{"formula": "first transition state in the aqueous cleavage of the Si-Si bond of Si(SiH3)(SnH3)(OH)-SiH3 (a cluster model of SiGeSn) by HF2⁻", "case": "3 further explicit waters, etchant at 1 mol/L, associative path; at this point: Si-F forms", "xc": "ωB97M-V/SMD//B3LYP-D4", "Wiberg bond index (WBI) for the Si-Si bond to the departing group": 0.95, "q_IAO(central Si) [e]": 0.55, "charge of the departing Si atom in the intrinsic atomic orbital basis [e]": 0.36, "Wiberg bond index of the forming Si–F bond": 0.14}
{"formula": "first transition state in the aqueous oxidation of the Si-Si bond of SiH(GeH3)(SiH3)-SiH3 (a cluster model of SiGe) by HO2⁻", "case": "3 further explicit waters, etchant at 1 mol/L, multistep oxidation; at this point: Si-O forms", "xc": "ωB97M-V/SMD//B3LYP-D4", "remark": "the vibrations don't confirm a saddle", "Wiberg bond index (WBI) for the Si-Si bond to the departing group": 0.99, "q_IAO(central Si) [e]": 0.05, "charge of the departing Si atom in the intrinsic atomic orbital basis [e]": 0.44}
{"formula": "the intermediate in the aqueous oxidation of the Si-Si bond of Si(SiH3)(OH)F-SiH3 (a cluster model of silicon) by peracetic acid", "case": "3 further explicit waters, etchant at 1 mol/L, multistep oxidation; at this point: adduct", "xc": "ωB97M-V/SMD//B3LYP-D4", "Wiberg bond index (WBI) for the Si-Si bond to the departing group": 0.91, "q_IAO(central Si) [e]": 1.12, "charge of the departing Si atom in the intrinsic atomic orbital basis [e]": 0.31}
{"formula": "second transition state in the aqueous cleavage of the Si-Si bond of SiHF-Si on an edge of a ten-atom cage cut from silicon and capped with H, as on a (100) face (a cluster model of silicon) by HF", "case": "3 further explicit waters, etchant at 1 mol/L, associative path; at this point: Si-Si breaks", "xc": "ωB97M-V/SMD//B3LYP-D4", "Wiberg bond index (WBI) for the Si-Si bond to the departing group": 0.39, "q_IAO(central Si) [e]": 1.20, "charge of the departing Si atom in the intrinsic atomic orbital basis [e]": -0.34}